Formula & System & Theory & Remark & Hf 4f7/2 BE (vs. E_vac of the adsorbate-free surface, one-point calibration to experiment) [eV] \\
\hline
pristine monoclinic HfO2(001) & surface Hf atom (bonded to 6 O, and to F of the adsorbate; 1.2 Å below the adsorbate-free surface's top heavy atom) beside reacted MoF6 (split into F4Mo (on Hf and O) and 2 × F (on Hf)), adsorbed at an areal density of 0.95/nm² & PBEsol ΔSCF on r2SCAN+rVV10 geometries & its lab check passed, but had no case like this; the surface is metastable, as it has a lower form; its calibration, in a metal, may not carry over; other products may be lower; less sure for a transition metal in a compound & 22.16 \\